DFT results

- non-crystalline SiO2 carrying 4.1 OH per nm² of surface, surface O atom (bonded to Si, and to Al of the adsorbate; 0.4 Å below the adsorbate-free surface's top heavy atom) beside the adsorbed product of the step O-H* + (O)2AlMe* → (O)3Al* + CH4 (earlier: AlMe3 monomer binds at O-H and loses Me as CH4, then the grafted group loses Me as CH4 to another O-H), adsorbed at an areal density of 0.69/nm²: r²SCAN+rVV10 (remark: one small patch, and a learned potential made the glass; the surface is metastable, as it has a lower form; the product may have lower forms) O–Si bond length 1.60 Å, length of the O-Al bond to the adsorbed species 1.68 Å